Computed values

Calculations on TaMoS4 in P-6m2, #187 (biaxially strained by +0.5% in the (0001) plane) with PBE+D3(BJ) yield an ε_⊥ (normal to the (0001) plane) of -0.119 %.

With PET-OMat-S (machine-learned potential), we obtain for Co2OS in P-6m2, #187 (at 5 gigapascals) a lowest q = 0 optical phonon frequency ν_opt (minus sign if imaginary) of 127.8 cm⁻¹.

With DFT (PBE), we obtain for BaSi2 in P6/mmm, #191 (at 1 gigapascals) a lowest q = 0 optical phonon frequency ν_opt (minus sign if imaginary) of -71.99 cm⁻¹.

With revTPSS, we obtain for Nb2O5 in Pmm2 (remark: doubtful: it includes the strain energy of another functional's geometry) a heat of formation of -2.55 eV/atom. When Nb2O5 (high-temperature form, P2/m) is measured, the formation enthalpy is -2.812 eV/atom (298 K).

With PET-OMat-S (machine-learned potential), we obtain for Cd2SSe in R3m (remark: without LO-TO splitting) a highest optical phonon frequency at Γ of 246 cm⁻¹.

Calculations on a 2D slab of HfSnS2Se2 (-1.6% in-plane biaxial strain) with DFT (PBE) yield a density of electronic states g(E) within roughly 0.2 eV on either side of the Fermi level of 0.146 states/eV per atom, an elastic strain energy of 5.174 meV/atom and an avg. in-plane σ_2D (tension > 0) of -1.269 N/m.

With DFT (PBE), we obtain for CaRh2 in Fd-3m (at 7.5 GPa) a lowest q = 0 optical phonon frequency ν_opt (minus sign if imaginary) of 90.26 cm⁻¹.

Calculations on TiCr2NbO8 in Cmmm, #65 with DFT (PBEsol) yield a heat of formation of -2.46 eV/atom.

Calculations on CaPbHf2O6 in P4/mmm, #123 with PW91 (remark: doubtful) yield a m_e* of 0.71 mₑ.

Calculations on RuCoPtIr in P4mm with DFT (PBEsol) yield a volumetric mass density of 17.13 g/cc, a mean nearest-neighbor separation of 2.591 Å, a cell length a of 2.680 Å, a c lattice constant of 7.385 Å and an average distance from the Ir site to its 12 nearest neighbors of 2.698 Å.

With PET-OMat-S (machine-learned potential), we obtain for PbSnSe2 in R-3m, #166 (+2.4% [11-20] uniaxial strain) an elastic strain energy of 2.080 meV/atom and a σ (uniaxial, tension positive) of 0.988 GPa.

With SevenNet-0+D3(BJ) (machine-learned potential), we obtain for YInGa2O6 in P-3m1, #164 a bulk modulus of 165 GPa.

Calculations on Si5Ge4Sn in R3m, #160 (biaxially strained by -0.8% in the (0001) plane) with GFN1-xTB (tight binding) yield a density of electronic states g(E) within roughly 0.2 eV on either side of the Fermi level of 0.089 states/eV per atom, an elastic strain energy of 1.435 meV/atom and a mean in-plane normal stress in the tension-positive convention of -1.153 GPa.

With DFT (LDA), we obtain for TaWS4 in P-6m2, #187 (biaxially strained by +1.5% in the (0001) plane) a density of electronic states g(E) within roughly 0.2 eV on either side of the Fermi level of 0.399 states/eV per atom, an elastic strain energy of 7.200 meV/atom and a mean in-plane normal stress in the tension-positive convention of 4.353 GPa.

Calculations on Ag2Mn2OF6 in Fd-3m, #227 with PBE+U yield a largest on-site spin moment of 4.430 μB.

Calculations on Cu2GaAlO4 in P-3m1, #164 (+2% [0001] uniaxial strain) with DFT (PBEsol) yield a cell length a of 2.896 Å, a c lattice constant of 11.60 Å, a volumetric mass density of 5.674 g/cc, a mean nearest-neighbor separation of 1.900 Å, a distance from oxygen to the closest atom in its first coordination shell of 1.878 Å and a largest O–ligand distance in the first coordination shell of 1.981 Å.

Calculations on TaRuCo2 in P4/mmm, #123 with DFT (PBEsol) yield a volume of 12.5 A^3/atom.

Calculations on NbAg in Pmma, #51 (at the lattice parameters of MoAg) with rev-vdW-DF2 yield a density of electronic states g(E) within roughly 0.2 eV on either side of the Fermi level of 0.569 states/eV per atom and an average electron speed at the Fermi level of 4.987 10⁵ m/s.

With MACE-MPA-0 (machine-learned potential), we obtain for Zn3HgTe4 in P6_3mc, #186 (remark: without LO-TO splitting) a highest optical phonon frequency at Γ of 164 cm⁻¹.

Calculations on ErGa2 in P6/mmm, #191 with DFT (PBEsol) (remark: doubtful) yield a density of electronic states g(E) within roughly 0.2 eV on either side of the Fermi level of 1.838 states/eV per atom, an average electron speed at the Fermi level of 1.621 10⁵ m/s and a spin polarisation near the Fermi level of -74.46 %.

Calculations on B2 YZn with PW91 yield a density of electronic states g(E) within roughly 0.2 eV on either side of the Fermi level of 1.144 states/eV per atom and an average electron speed at the Fermi level of 2.977 10⁵ m/s.

Calculations on NiAg3 in Pm-3m, #221 with EAM (force field) yield a bulk modulus of 118 GPa.

Calculations on WMo in Cmmm, #65 with DFT (PBE) yield a volume of 15.9 A^3/atom.

With DFT (PBEsol), we obtain for TaNbO5 in Pm, #6 (biaxially strained by -1.2% in the (001) plane) a cell length a of 3.792 Å, a unit-cell parameter b of 3.806 Å, a c lattice constant of 6.829 Å, a volumetric mass density of 6.203 g/cc, a mean nearest-neighbor separation of 1.903 Å and a distance from tantalum to the closest atom in its first coordination shell of 1.910 Å.

Calculations on Si3Ge7C2 in Cm, #8 with DFT (PBEsol) yield a volume of 18.3 A^3/atom.

With r2SCAN+rVV10, we obtain for BaIn2HfO6 in P4/mmm (remark: doubtful: it includes the strain energy of another functional's geometry) a heat of formation of -2.09 eV/atom.

Calculations on TiPtS4 in P2/m with PET-MAD-S 1.6+D3(BJ) (machine-learned potential) yield a volume of 19.0 A^3/atom.

With DFT (PBE), we obtain for PbSrHfSnO6 in Pmmm, #47 (at 3 gigapascals) (remark: doubtful) a direction-averaged hole mass m_h (harmonic mean) of 1.575 mₑ.

With PET-OMat-S (machine-learned potential), we obtain for Sr2ZrTiO6 in P4/mmm, #123 (at 10 gigapascals) a lowest q = 0 optical phonon frequency ν_opt (minus sign if imaginary) of -211.3 cm⁻¹.

Calculations on Ti2S3Se in P3m1, #156 with DFT (r2SCAN) yield a density of electronic states g(E) within roughly 0.2 eV on either side of the Fermi level of 0.153 states/eV per atom.

With PET-OMat-S (machine-learned potential), we obtain for Hf3TiNb2N6 in P-3m1, #164 ((0001) biaxial strain, ε_∥ = +1.5%, ε_⊥ = 0) an elastic strain energy of 9.023 meV/atom and a mean in-plane normal stress in the tension-positive convention of 8.383 GPa.

Calculations on GaB5As6 in Pmm2, #25 (-2% [001] uniaxial strain) with MACE-MPA-0 (machine-learned potential) yield an elastic strain energy of 2.237 meV/atom and a σ (uniaxial, tension positive) of -2.332 GPa.